Simulation summary

At the PET-OMAD-S (machine-learned potential) level, huanzalaite (MgWO$_4$) (+2% isotropic strain within the (001) plane) shows an energy relative to the unstrained cell of 6.315 meV/atom and a mean in-plane stress, positive in tension of 4.424 GPa. At the r2SCAN+SOC level, Ga1 In2 N5 Y2 (space group R$\bar{3}$m) (-0.75% isotropic strain within the (10$\bar{1}$0) plane) shows an energy relative to the unstrained cell of 1.281 meV/atom and a mean in-plane stress, positive in tension of -2.221 GPa. According to PET-OMat-S (machine-learned potential), Cu2 La1 Ni3 (space group P6/mmm) (+2.4% isotropic strain within the (0001) plane) has an energy relative to the unstrained cell of 10.82 meV/atom and a mean in-plane stress, positive in tension of 4.715 GPa. At the MACE-MPA-0+D3(BJ) (machine-learned potential) level, In1 Sb1 Se3 (space group Cmc2$_1$) (ε_[100] = -1.5%, uniaxial) shows an energy relative to the unstrained cell of 1.035 meV/atom and a uniaxial stress, positive in tension of -0.860 GPa.